crystal; case; functional; remark; log10 uptake-rate ratio, Mo(110) over SiOCH, at 150 °C (lower bound); log10(uptake rate on Mo(110) / uptake rate on SiOCH) at 150 °C, upper limit
bare Mo(110) versus methylated amorphous SiO2 (SiOCH model) with 2.8 Si-CH3 per nm² and 1.4 OH per nm²; "initial uptake of bis(ethylcyclopentadienyl)ruthenium after the inhibitor acetylacetone (enol) (100 Pa; a layer with a one-molecule gap in each cell wherever it stays), precursor pressure of 10 Pa"; transition-state theory on rev-vdW-DF2//r2SCAN+rVV10 (no better than guessing on published processes); "this method missed its lab check on sticking probabilities; first steps on ideal surfaces, not a film's selectivity; one patch of a glass that a learned potential made; the limits are for a further step that takes 1 s or no time; the slab may have a lower form; this approach missed its lab check on selectivity; uptake on Mo(110) may be too high; uptake on SiOCH may be too high"; 4.7; 7.6